Computed values

Crystal; Symmetry; Case; experimental value; Functional; Remark; Result
CsInSe₂; C2/c; -; -; SOGGA; -; harmonic average of the effective mass of holes over crystal directions 1.087 m₀
Ag₂FeGeSe₄; Pmn2₁; -; -; optB88-vdW; not the ground state; magnetization M 0.49 μB per atom
BiNb₂Te₃; P-3m1; same cell size and shape as BiSb₂Te₃; -; HSE06+D3(BJ); doubtful: a control may not isolate what it is meant to, or may not be quite as described; density of states within about 0.4 eV of the Fermi energy 0.354 states/eV per atom
Ba₂FeBiO₆; Fm-3m; -; -; MS-B86bl; not the ground state; magnetization M 0.30 μB per atom
Pb₃Cd₂Se₂Te₃; R3m; -; -; PET-OMat-S (machine-learned potential); -; lowest ω_opt(Γ) (< 0 if imaginary) 11.60 1/cm
ZrTi₃B₂; P-1; -; -; HISS; -; calculated energy gap 0.00 eV
Ta2Co; I4/mcm; +1.5% uniaxial strain along [110]; unstrained Ta2Co (C16, I4/mcm): band gap = 0 eV (a metal, no gap); PBEsol+DMFT; -; calculated energy gap 0.00 eV
CaLaGaSn; Amm2; -; -; HSE; -; lowest ω_opt(Γ) (< 0 if imaginary) 79.30 1/cm
La₂GeBr₂; P-3m1; same cell size and shape as La₂SiBr₂; -; GW (G0W0@HSE06); -; calculated energy gap 0.75 eV
MgGa2SSe3; P1; +2% uniaxial strain along [001]; -; r²SCAN; -; calculated Eg (direct) 2.551 eV
GeBr₄; I-42m; at 6 GPa; -; TASK; doubtful; harmonic average of the effective mass of holes over crystal directions 0.803 m₀
CoNi8CuSn2; P3m1; -; -; HISS; doubtful: the cell isn't fully relaxed; magnetization M 0.56 μB per atom
BiTiO3; R-3c; -; -; PET-OMat-S (machine-learned potential); -; lowest ω_opt(Γ) (< 0 if imaginary) 34.59 1/cm
CsHgAlF₆; P312; -; -; SCAN0; -; calculated energy gap 6.32 eV
Ti₅Mo₄; P-3m1; under biaxial strain of +2.4% in the (10-10) plane; -; EAM (force field); -; volume per atom 17.1 Å3/atom
TaCoIrAl₅; P2; chemically ordered, P2; -; GGA-PBEsol; -; volume per atom 14.3 Å3/atom
ZrCu₂Ni₂In; P-4m2; same cell size and shape as YCu₂Ni₂In; -; r²SCAN; -; calculated energy gap 0.00 eV
Mo₂Ru₃; P3m1; at 4 GPa; -; rSCAN; -; calculated energy gap 0.00 eV
RbZnAs; P6₃/mmc; -; -; HSE; -; "lattice constant a 4.265 angstrom; cell length c 11.05 angstrom; mass density 4.306 g/cm^3; mean nearest-neighbor separation 2.876 angstrom"
C6H10Se6; C2; at 6 GPa; -; HSE06+D3(BJ); -; calculated Eg (direct) 1.932 eV
gamma-MoC; P-6m2; +0.75% biaxial strain in the (0001) plane; -; PET-OMAD-S (machine-learned potential); -; volume per atom 10.3 Å3/atom
Mn₂CuC; R-3m; -; -; mBEEF; doubtful: it includes the strain energy of another functional's geometry; heat of formation 0.07 eV atom⁻¹
Zr5Cu2In; I4/mmm; -; -; GGA-PBEsol; -; volume per atom 19.0 Å3/atom
Zn2HgS2Te; I-4m2; -; -; DD-r²SCANH; -; calculated energy gap 1.25 eV
ZnTiN₂; I-42d; -; -; GGA-PBEsol; -; ε(0) 15.2
Cs6TeSO8F2; F-43m; +3% biaxial strain in the (111) plane, other dimensions held; -; r²SCAN; -; "energy relative to the unstrained structure 6.099 meV per atom; average in-plane stress (σxx + σyy)/2 (tensile > 0) 1.441 GPa"
Rb₃CrTe₄; I-43m; under biaxial strain of -1.5% in the (001) plane; -; GGA-PBEsol; -; "density of states within about 0.2 eV of the Fermi energy 0.513 states/eV per atom; spin polarization ratio near the Fermi energy 99.79 %; max. atomic spin moment ms 1.410 μB; energy relative to the unstrained structure 1.643 meV per atom; average in-plane stress (σxx + σyy)/2 (tensile > 0) -0.458 GPa"
Hf₄Fe₃Co; Pmmm; -; -; PET-OMat-S (machine-learned potential); -; lowest ω_opt(Γ) (< 0 if imaginary) 68.41 1/cm
ReCoSi; P-62m; -; -; LDA (VWN); -; density of states within about 0.2 eV of the Fermi energy 0.869 states/eV per atom
Si₄H₁₁NO₂Te; Pmn2₁; -; -; MACE-MPA-0+D3(BJ) (machine-learned potential); doubtful: it relaxed to a cell whose proportions differ from the given one's by over 8%; volume per atom 14.5 Å3/atom
BaMgF₄; Cmcm; +1% [010] uniaxial strain; -; r²SCAN; doubtful: two programs disagree under PBEsol; harmonic average of the effective mass of holes over crystal directions 2.594 m₀
RbLiH₂Br₂Cl₂; C2; C2-ordered, unlike-pair fraction 67%; -; TPSSh; -; calculated energy gap 5.66 eV